Formula; Case; Method; Enthalpy of mixing from the two-dimensional end members ZrSnTe4 and HfSnTe4 of the same structure type [meV per atom]
HfZr3Sn4Te16; sheet; PET-OMat-S (machine-learned potential); -0.104